First-principles data

At the DFT-PBEsol level, AgPd6AuSn4 (space group C2/m) (-2% biaxial strain in the (001) plane) shows a lattice parameter along the a axis of 13.51 Å, a lattice constant b of 4.459 Å, a lattice parameter c of 8.008 Å, a crystal density of 11.69 g/cm3, a mean distance to the closest neighbouring atom of 2.704 Å and a shortest bond length from Ag to its first coordination sphere of 2.812 Å. At the DFT-PBEsol level, Fe2CoNi (space group Cmmm) shows an enthalpy of formation of 0.00 eV per atom. At the DFT-r2SCAN level, MoW (space group Cmmm) shows a density of states within about 0.2 eV of the Fermi energy of 0.477 states/eV per atom and a Fermi velocity averaged over the Fermi surface of 8.068 10⁵ m/s. At the PBE+D3(BJ) level, SiCO4 (space group Cmmm) shows an electron effective mass of 0.55 mₑ. At the DFT-PBEsol level, MnFePtNi (space group Pmmm) shows a density of states within about 0.2 eV of the Fermi energy of 1.095 states/eV per atom, a Fermi velocity averaged over the Fermi surface of 2.897 10⁵ m/s, a spin polarization P close to the Fermi level of -38.55 % and a maximum site-projected spin moment of 3.289 μB. At the DFT-PBEsol level, MgZnO2 (space group P3m1) (+1% biaxial strain in the (0001) plane) shows a lattice strain Δd/d_0 of the (0001) planes of -1.208 %. Experiment gives Mo (Im-3m) a shear modulus of 117 GPa (297 K), a Young's modulus of 330 GPa (bcc), a C11 of 460 GPa (single crystal, 293 K, ultrasonic) and a C12 of 176 GPa (bcc, single crystal, 298 K). According to DFT-r2SCAN, Mo (space group Im-3m) has a density of states within about 0.2 eV of the Fermi energy of 0.571 states/eV per atom, a Fermi velocity averaged over the Fermi surface of 8.248 10⁵ m/s, an arithmetic mean of the Voigt and Reuss shear moduli of 125.8 GPa, a Hill-averaged Young's modulus of 327.3 GPa, an elastic tensor component C11 of 492.4 GPa and an elastic tensor component C12 of 165.9 GPa. According to DFT-PBE, NbWV2O8 (space group P2/m) (-1.5% uniaxial strain along [100]) has a volume per atom of 11.0 A^3/atom. At the PET-OMat-S (machine-learned potential) level, Fe7Mn (space group Cmmm) shows a bulk modulus K of 141 GPa. According to DFT-PBE, SrCa2F6 (space group I4/mmm) (-2% biaxial strain in the (001) plane) has a softest optical mode frequency at q = 0 (negative if unstable) of 101.2 cm-1, an orientationally averaged electronic relative permittivity ε_r,∞ of 2.273, a long-wavelength index of refraction (isotropic average) of 1.508 and a refractive index difference n_e − n_o of 0.013. According to PBE+U, SrMn2Nb2O9 (space group Cmc21) has a maximum site-projected spin moment of 3.950 μB. According to PET-MAD-S 1.6 (machine-learned potential), Ti4MoC2N3 (space group R3m) has an elastic tensor component C44 of 162.9 GPa, a Poisson's ratio (Hill) of 0.266, a longitudinal sound speed in the polycrystalline material of 8.687 km/s, a polycrystalline transverse sound velocity of 4.905 km/s and a Debye temperature Θ_D from the average sound velocity of 757.1 K.